Computed values

1. cubic diamond (carbon), vacancy-assisted diffusion of substitutional N on C sites, path: the lowest for long-range travel, charge 0: DFT-HSE06 (remark: the same calculation in r2SCAN missed its lab check) migration volume ΔVm = ∂Em/∂P -2.2 Å^3, dE_m/dε for in-plane biaxial strain, (001) plane (ε > 0 in tension, min. over orientations) 93 meV/%, rate of change of the diffusion barrier with equibiaxial tensile strain in the (001) plane, highest value over orientations 129 meV/%, lowest (signed) strain coefficient of the migration energy among orientations, under uniaxial tension along [110] -121 meV/%, max. dE_m/dε over orientations (uniaxial stress ∥ [110], tensile ε > 0) 249 meV/%
2. hafnium zirconate (HfZrO4) (Pc, No. 7), Ga_i migration, an ordered alloy, path: the lowest for long-range travel along one line, charge +1: DFT-PBEsol (remark: a rival form or path lies close; not checked against measurements) migration volume ΔVm = ∂Em/∂P 8.1 Å^3, rate of change of the diffusion barrier with equibiaxial tensile strain in the (001) plane -193 meV/%, strain sensitivity of the diffusion (migration) barrier, ∂Em/∂ε, uniaxial stress along [100], tension positive -53 meV/%
3. monoclinic zirconium(IV) oxide, vacancy-assisted diffusion of substitutional Si on Zr sites, path: the lowest for long-range travel within one plane, charge -4: DFT-HSE06 (remark: a rival form or path lies close; not checked against measurements) migration volume ΔVm = ∂Em/∂P -11.9 Å^3, rate of change of the diffusion barrier with equibiaxial tensile strain in the (001) plane 117 meV/%, strain sensitivity of the diffusion (migration) barrier, ∂Em/∂ε, uniaxial stress along [100], tension positive -4 meV/%
4. quartz-type germanium(IV) oxide, N_i migration, path: the lowest for long-range travel, charge -1: DFT-PBEsol (remark: a rival form or path lies close; not checked against measurements) migration volume ΔVm = ∂Em/∂P -10.8 Å^3, rate of change of the diffusion barrier with equibiaxial tensile strain in the (001) plane 57 meV/%, lowest (signed) strain coefficient of the migration energy among orientations, under uniaxial tension along [100] 0 meV/%, max. dE_m/dε over orientations (uniaxial stress ∥ [100], tensile ε > 0) 42 meV/%
5. wurtzite gallium mononitride (P6_3mc, No. 186), vacancy-assisted diffusion of substitutional F on N sites, path: the lowest for long-range travel within one plane, charge +3: DFT-PBEsol (remark: the pair may not be bound; a rival form or path lies close; not checked against measurements) migration volume ΔVm = ∂Em/∂P 4.2 Å^3, rate of change of the diffusion barrier with equibiaxial tensile strain in the (001) plane -85 meV/%, lowest (signed) strain coefficient of the migration energy among orientations, under uniaxial tension along [100] -44 meV/%, max. dE_m/dε over orientations (uniaxial stress ∥ [100], tensile ε > 0) -19 meV/%
6. zincite (zinc monoxide), C_i migration, path: the lowest for long-range travel within one plane, charge +2: DFT-PBEsol (remark: a rival form or path lies close; not checked against measurements) migration volume ΔVm = ∂Em/∂P -3.2 Å^3, rate of change of the diffusion barrier with equibiaxial tensile strain in the (001) plane 75 meV/%, lowest (signed) strain coefficient of the migration energy among orientations, under uniaxial tension along [100] -14 meV/%, max. dE_m/dε over orientations (uniaxial stress ∥ [100], tensile ε > 0) 71 meV/%
7. zinc-blende gallium monophosphide, Al_i migration, path: the lowest for long-range travel, charge +1: DFT-PBEsol (remark: a rival form or path lies close; not checked against measurements) migration volume ΔVm = ∂Em/∂P 3.2 Å^3, rate of change of the diffusion barrier with equibiaxial tensile strain in the (001) plane -19 meV/%, lowest (signed) strain coefficient of the migration energy among orientations, under uniaxial tension along [110] -45 meV/%, max. dE_m/dε over orientations (uniaxial stress ∥ [110], tensile ε > 0) 27 meV/%
8. bixbyite diindium trioxide, vacancy-assisted diffusion of substitutional Fe on In sites, path: the lowest for long-range travel, charge -3: DFT-PBEsol (remark: a rival form or path lies close; not checked against measurements) migration volume ΔVm = ∂Em/∂P -0.4 Å^3
9. beta-gallium sesquioxide, Ca_i migration, path: the lowest for long-range travel along one line, charge +2: DFT-PBEsol (remark: a rival form or path lies close; not checked against measurements) migration volume ΔVm = ∂Em/∂P 4.6 Å^3, rate of change of the diffusion barrier with equibiaxial tensile strain in the (001) plane -182 meV/%, strain sensitivity of the diffusion (migration) barrier, ∂Em/∂ε, uniaxial stress along [100], tension positive -105 meV/%
10. germanium-I, Zn_i migration, path: the lowest for long-range travel, charge +2: DFT-HSE06 (remark: the same calculation in r2SCAN missed its lab check) migration volume ΔVm = ∂Em/∂P 4.0 Å^3, rate of change of the diffusion barrier with equibiaxial tensile strain in the (001) plane -24 meV/%, lowest (signed) strain coefficient of the migration energy among orientations, under uniaxial tension along [110] -17 meV/%, max. dE_m/dε over orientations (uniaxial stress ∥ [110], tensile ε > 0) -7 meV/%
11. α-quartz SiO2 (P3221), Au migration by the interstitial mechanism, path: the lowest for long-range travel along one line, charge -1: DFT-PBEsol (remark: a rival form or path lies close; not checked against measurements) migration volume ΔVm = ∂Em/∂P -4.3 Å^3, rate of change of the diffusion barrier with equibiaxial tensile strain in the (001) plane 28 meV/%, lowest (signed) strain coefficient of the migration energy among orientations, under uniaxial tension along [100] -20 meV/%, max. dE_m/dε over orientations (uniaxial stress ∥ [100], tensile ε > 0) 28 meV/%
12. rhombohedral LaAlO3 (R-3c), Na migration by the interstitial mechanism, path: the lowest for long-range travel, charge +1: DFT-HSE06 (remark: rough, as the host's stress is far from linear; not checked against measurements) migration volume ΔVm = ∂Em/∂P 2.1 Å^3, rate of change of the diffusion barrier with equibiaxial tensile strain in the (001) plane -222 meV/%, lowest (signed) strain coefficient of the migration energy among orientations, under uniaxial tension along [100] -282 meV/%, max. dE_m/dε over orientations (uniaxial stress ∥ [100], tensile ε > 0) 68 meV/%
13. zinc-blende gallium monoarsenide (F-43m, No. 216), B_i migration, path: the lowest for long-range travel, charge -1: DFT-PBEsol (remark: a rival form or path lies close; the same calculation in r2SCAN missed its lab check) migration volume ΔVm = ∂Em/∂P 2.6 Å^3, dE_m/dε for in-plane biaxial strain, (001) plane (ε > 0 in tension, min. over orientations) -33 meV/%, rate of change of the diffusion barrier with equibiaxial tensile strain in the (001) plane, highest value over orientations 24 meV/%, lowest (signed) strain coefficient of the migration energy among orientations, under uniaxial tension along [110] -25 meV/%, max. dE_m/dε over orientations (uniaxial stress ∥ [110], tensile ε > 0) 13 meV/%
14. HfO2 (Pca21), As migration by the interstitial mechanism, path: the lowest for long-range travel along one line, charge -1: DFT-r2SCAN (remark: a rival form or path lies close; not checked against measurements) migration volume ΔVm = ∂Em/∂P -3.3 Å^3, rate of change of the diffusion barrier with equibiaxial tensile strain in the (001) plane 197 meV/%, strain sensitivity of the diffusion (migration) barrier, ∂Em/∂ε, uniaxial stress along [100], tension positive 28 meV/%
15. α-aluminium, vacancy-assisted diffusion of substitutional Ru on Al sites, path: the lowest for long-range travel: DFT-PBEsol (remark: a rival form or path lies close; this method missed its lab check) migration volume ΔVm = ∂Em/∂P 11.0 Å^3, dE_m/dε for in-plane biaxial strain, (111) plane (ε > 0 in tension, min. over orientations) -77 meV/%, rate of change of the diffusion barrier with equibiaxial tensile strain in the (111) plane, highest value over orientations -48 meV/%, lowest (signed) strain coefficient of the migration energy among orientations, under uniaxial tension along [100] -28 meV/%, max. dE_m/dε over orientations (uniaxial stress ∥ [100], tensile ε > 0) -11 meV/%
16. orthorhombic nickel monosilicide (Pnma, No. 62), vacancy-assisted diffusion of substitutional Ge on Si sites, path: the lowest for long-range travel along one line: RPBE (remark: a rival form or path lies close; not checked against measurements) migration volume ΔVm = ∂Em/∂P 5.2 Å^3, rate of change of the diffusion barrier with equibiaxial tensile strain in the (001) plane -75 meV/%, strain sensitivity of the diffusion (migration) barrier, ∂Em/∂ε, uniaxial stress along [100], tension positive -46 meV/%